orthorhombic CdCrO3 (Pnma, orthorhombic) / r2SCAN+U / formation energy -1.71 eV per atom
hexagonal Zn2In2S5 (P6_3mc, hexagonal) / HSE06 hybrid DFT / theoretical energy gap 0.86 eV [experiment: optical gap = 2.65 eV (hexagonal, 77 K, from fundamental absorption edge)]
calcite lutetium borate / r2SCAN+rVV10 / shear modulus of elasticity 71 GPa / Young's modulus of elasticity 185 GPa
orthorhombic LiMnS2 (Pnnm, orthorhombic) / r2SCAN+rVV10 / largest atomic magnetic moment 3.58 μB / magnetisation μ0M 0.00 T / E(lowest non-FM order) − E(FM) -24 meV per magnetic atom